First-principles data

PBEsol run on beta-Sn3N4 (P63/m), (0001) facet, 6.9 Å film finished: theoretical min. direct gap = 0.240 eV [experiment: bulk Sn3N4 (γ, spinel, Fd-3m): band gap 1.55 eV]
r²SCAN run on Pb7S6Se (C2/m), (110) surface, 8.3 Å film finished: E_vac − E_VBM = 4.9 eV
PBEsol run on RbZn4As3 (P4/mmm), neutral missing As atom (4-fold site), 32-atom cell, from the pure elements finished: ΔEf = 1.9 eV
PBEsol run on GaAlN2 (Pmc21), (010) facet, 5.4 Å film finished: theoretical band gap = 2.3 eV
r²SCAN run on ferroelectric orthorhombic HfO2, neutral missing O atom (4-fold site), 24-atom cell finished: mean radial displacement of the defect's first coordination shell (positive outward) = -0.008 Å, largest displacement of a host atom = 0.068 Å
WC run on antifluorite Mg2Sn (Fm-3m) (remark: doubtful: it includes the strain energy of another functional's geometry) finished: enthalpy of formation = -0.2 eV atom⁻¹ [experiment: formation enthalpy -80.5 kJ/mol (CaF2 type (C1), 298 K)]
PBEsol run on FePtGa2 (P4/mmm), (110) surface, 8.4 Å film (remark: doubtful) finished: surface formation energy = 1.4 J/m2
PBE run on rock-salt BaS (Fm-3m), N-for-S substitution, 25% N finished: theoretical max. energy gap near EF = 1.414 eV, theoretical electronic gap between occupied and empty levels = 0.000 eV [experiment: undoped BaS (Fm-3m): band gap 4.0 eV]
PBE run on TiTaC2 (R-3m), (11-20) facet, 7.7 Å film finished: work function Φ = 3.6 eV
r²SCAN run on ZrTi2N3 (P-3m1), neutral missing N atom (next to 3 Ti and 3 Zr), 24-atom cell finished: density of states within about 0.4 eV of the Fermi energy = 0.413 states/eV per atom
LDA run on In2Al2PAs3 (Cm), (010) surface, 8.2 Å film (remark: doubtful: it includes the strain energy of another functional's geometry) finished: surface formation energy = 0.8 J/m2
PBEsol run on TiNbSi4 (Amm2), (010) surface, 3.5 Å film finished: work function Φ = 4.7 eV
PBE run on W2GeSi3 (Amm2), (010) facet, 9.2 Å film finished: average nearest-neighbor distance = 2.544 Å, film thickness (nucleus to nucleus) = 7.510 Å, shortest interatomic distance = 2.498 Å
HSE03 run on InGaSe2 (P-3m1) finished: theoretical band gap = 1.2 eV
PBEsol run on Ta2NbN3, film with its surfaces parallel to the (10-10) planes, about 14 Å thick (on the ordered crystal's own axes), with C for the outermost N finished: average nearest-neighbor distance = 2.056 Å, thickness between the outermost atoms = 12.55 Å, first-neighbor distance from a substitutional site to the film's host atoms = 2.006 Å
PBE run on CoNiCu (I4mm) finished: density of states within about 0.2 eV of the Fermi energy = 0.930 states/eV per atom, Fermi velocity averaged over the Fermi surface = 3.082 10⁵ m/s, spin polarization around the Fermi energy = -65.22 %, Voigt–Reuss–Hill shear modulus = 78.50 GPa, aggregate Young's modulus Y (VRH) = 204.8 GPa, elastic constant C11 = 308.1 GPa